MnBaH<sub>9</sub> (space group #194) was studied in r²SCAN, where its cell volume per atom equals 9 Å3/atom.